Calculated properties

Task: estimate the r²SCAN result for Ca2HfPt7As3 [#119].
Answer: field gradient Vzz (Ca) 1.29 ×10²¹ V/m², field gradient's asymmetry (Ca) 0.63, quadrupole coupling size (Ca) 1.27 MHz, highest NQR line (Ca) 0.261 MHz, field gradient Vzz (Hf) -2.57 ×10²¹ V/m² and field gradient's asymmetry (Hf) 0.00

Task: estimate the GW (G0W0 from r²SCAN) result for ordered Hf0.5Zr0.5O2 [#109].
Answer: calculated band gap 6.0 eV

Q: What does r²SCAN give for LiBa2B5O10 [#11]?
A: The bulk over shear modulus is 2.23, the longitudinal sound speed is 5.61 km/s, the transverse sound speed is 2.97 km/s, the mean sound speed is 3.32 km/s, the Debye temperature is 436 K and the minimum lattice thermal conductivity is 1.3 W/(m K).

Q: What does r²SCAN give for Sc4Pd2In5 [#10]?
A: The elastic constant (C44) is 45.3 GPa, the elastic constant (C55) is 30.0 GPa, the elastic constant (C66) is 52.3 GPa, the elastic constant (C15) is -15.1 GPa, the elastic constant (C25) is 0.0 GPa and the elastic constant (C35) is 2.2 GPa.

Task: estimate the r²SCAN shifted to the HSE06 gap result for Ca2AgWO6 [P21/c].
Answer: refractive index at long wavelengths 2.66, electronic permittivity 7.05, refractive index at 589 nm 2.18, birefringence at long wavelengths 0.309, birefringence at 589 nm 0.230 and onset of direct absorption at 1 per μm 1.64 eV

Task: estimate the r²SCAN+rVV10 shifted to the HSE06 gap result for Rb2LiBP2 [#12].
Answer: refractive index at 589 nm (along b) 2.12, refractive index at 589 nm (at 42° from c) 2.64 and refractive index at 589 nm (at 14° from a) 2.80

Q: What does r²SCAN+rVV10 give for SrSb2S4 [P21/c]?
A: The nearest neighbours (Sb–S) is 2.40 Å and the nearest neighbours (Sr–S) is 2.97 Å.

Task: estimate the r²SCAN result for Sc4AuC2Bi [#187].
Answer: elastic constant (C11) 189 GPa, elastic constant (C12) 68.8 GPa, elastic constant (C13) 65.4 GPa, elastic constant (C33) 155 GPa and elastic constant (C44) 46.7 GPa

Task: estimate the r²SCAN result for YSc3Zn2 [#26].
Answer: field gradient Vzz (Y) -2.21 ×10²¹ V/m² and field gradient's asymmetry (Y) 0.24

Q: What does r²SCAN give for Rb2SmTmO4 [#10]?
A: The formation energy is -2.9 eV/atom.

Q: What does r²SCAN give for Co2AlSi2 [#164]?
A: The bulk modulus is 197 GPa.

Q: What does r²SCAN give for iridium-193 Mössbauer spectra of W2Ni3Ir4 [#12]?
A: The mean isomer shift against Ir metal is 0.87 mm/s.

Q: What does r²SCAN give for Pd5PtZn4 [#123]?
A: The reflectance (450 nm) is 52 %, the reflectance (550 nm) is 59 %, the reflectance (633 nm) is 62 % and the reflectance (650 nm) is 63 %.

Q: What does r²SCAN give for PtCuAl4 [#123]?
A: The reflectance (450 nm) is 29 %, the reflectance (550 nm) is 68 %, the reflectance (633 nm) is 83 % and the reflectance (650 nm) is 84 %.

Q: What does r²SCAN+rVV10 give for BiCuSe3 [C2/m]?
A: The colour CIELAB (L*) is 70, the colour CIELAB (a*) is -1, the colour CIELAB (b*) is -1 and the colour CIELAB (C*) is 2.

Task: estimate the r²SCAN result for Ti3MnC2As2 [P3m1].
Answer: absorption of a small sphere in water (400 to 700 nm) 13 μm²/μm³ and absorption of a small sphere in water (700 to 1350 nm) 5.3 μm²/μm³